Calculated properties

| compound | case | method | E_strain [meV atom⁻¹] | half-trace of the in-plane stress tensor (compression negative) [GPa] |
|---|---|---|---|---|
| rutile (TiO2) | (110) biaxial strain, ε_∥ = +3%, ε_⊥ = 0 | DFT-PBEsol | 34.24 | 16.38 |